DFT results

compound & space group & system & method & remark & result \\
\hline
corundum (Al$_{2}$O$_{3}$) & - & substitutional Au on the Al site, ground-state configuration in each charge state & DD-r2SCAN & the supercell may bias an open shell's anisotropy; not checked against measurements & P$_{min}$ (q = -1, E$_{F}$ at VBM), lowest principal value of the elastic dipole tensor P$_{ij}$ (P > 0 for expansion) 13.9 eV; middle principal elastic dipole moment at charge -1, Fermi level at VBM (sign convention: positive expands the crystal) 25.4 eV; highest principal component of the elastic dipole tensor, P$_{max}$ (charge state -1, Fermi level at the valence band maximum, positive for expansion of the host) 31.1 eV \\
rutile SnO$_{2}$ & P4$_{2}$/mnm & substitutional W on the Sn site paired with a Sn vacancy, ground-state configuration along the migration path & DFT (PBEsol) & not checked against measurements & ΔV$_{rel}$ (q = -2, E$_{F}$ = E$_{V}$) 3.1 Å3; V$_{rel}$ (q = -2, E$_{F}$ = CBM) -14.1 Å3 \\
clean Cu(111) surface & - & reaction Et2S → C2H5S* + C2H5* (Et2S = diethyl sulfide), cell footprint 0.88 nm² & optB88-vdW//r2SCAN+rVV10 & r2SCAN+rVV10 missed its lab check on barriers; a structure isn't fully relaxed & E$_{a}$ from the adsorbed state 1.43 eV; energy of the transition state with respect to the separated reactants 0.45 eV \\
hydroxylated m-ZrO$_{2}$($\bar{1}$11) with 4.5 bridging OH/nm² & - & reaction [C5H7O2]* + Ru(EtCp)2 → EtCp* + [C5H7O2]Ru(EtCp)* (Ru(EtCp)2 = bis(ethylcyclopentadienyl)ruthenium) at a full inhibitor layer of acetylacetone (enol) (bound by Hacac + OH* → C5H7O2* + H2O; 3.0 per nm²), 1.33 nm² supercell, gas pressure 10 Pa & transition-state theory on optB88-vdW//r2SCAN+rVV10 & not checked against measurements; from a constrained structure, not a true saddle; the final products' energy is unknown; with estimated vibrations & log10 of the net turnover frequency in s⁻¹ at 150 °C, neglecting competing reactions -62.9; log10 of the net turnover frequency in s⁻¹ at 250 °C, neglecting competing reactions -51.2; log10 of the net turnover frequency in s⁻¹ at 350 °C, neglecting competing reactions -43.3 \\
the reaction SiI3OCH3* → CH3O* + SiI3* on Si-terminated NbSi2(10-12) & - & - & harmonic transition-state theory on r2SCAN+rVV10//rev-vdW-DF2 & the same calculation in rev-vdW-DF2 missed its lab check on barriers; the path may rise further; a lower path, on which other bonds change too, may exist; only an estimate, as no saddle converged; further bonds break past the saddle & log10 of the rate constant of the forward reaction in s⁻¹ at 200 °C 8.7; log10 of the rate constant of the forward reaction in s⁻¹ at 300 °C 9.5; log10 of the rate constant of the forward reaction in s⁻¹ at 400 °C 10.0; common logarithm of the rate constant of the back reaction in s⁻¹ per site, at 300 °C and unit coverages -1.7; log10 of the reactive sticking coefficient at 300 °C -2.0 \\
hexagonal Ru & P6$_{3}$/mmc & Zn replacing Ru at the coherent twin interface with (10$\bar{1}$1) twin plane & PBEsol on r2SCAN geometries & not checked against measurements & E$_{seg}$ at the tighter in-plane site of the fault, negative for binding -0.419 eV \\
W adatom on a freestanding 2H-WSe$_{2}$ monolayer & - & - & dielectric-dependent range-separated hybrid r2SCAN & the same atoms are lower as another defect; a charge is only barely stable; such values missed their lab check & transition level ε(−1/−2) measured from the VBM 2.56 eV; transition level ε(−1/−2) measured down from the CBM 0.02 eV; position of the -1/-2 defect transition level relative to E$_{vac}$ -3.21 eV \\
wurtzite GaN & P6$_{3}$mc & substitutional Li on the Ga site, overall spin moment 2 μB when the defect charge is 0, 1 μB when it is -1 & r2SCAN meta-GGA & from an extrapolated curve; such values missed their lab check & lattice relaxation energy in charge state 0, starting from the relaxed structure of charge state -1 0.22 eV; Huang–Rhys factor in charge state 0, starting from the geometry of charge state -1 4.6 \\